Calculated properties

With PET-OMat-S (machine-learned potential), we obtain for a Ca-for-Ta substitution (Ca<sub>Ta</sub>) (site 1 of 2) in TaIr in Pmma (1 in 12) a substitution energy E<sub>sub</sub> of 1.91 eV.
Calculations on ScPtSn in P-62m with PBEsol yield a heat of formation of -1.04 eV/atom.
With HSE06, we obtain for a Pt-for-Si substitution (Pt<sub>Si</sub>) in chalcopyrite MgSiAs<sub>2</sub> in I-42d (1 in 16) a lattice constant a of 5.943 angstrom, a c-axis lattice parameter of 10.63 angstrom, an average distance from the dopant site to its 4 nearest neighbors of 2.419 angstrom and a ΔV<sub>atom</sub>/V<sub>atom</sub> of 0.192 %.
With r²SCAN, we obtain for the (100) Zr<sub>4</sub>NiCu surface in I422 (9.8 Å film) (remark: doubtful: the average over energy may be far from the value at the Fermi level itself, and can even change the other way) an electronic DOS in a window of about ±0.2 eV centered on the Fermi energy of 1.136 states/eV per atom.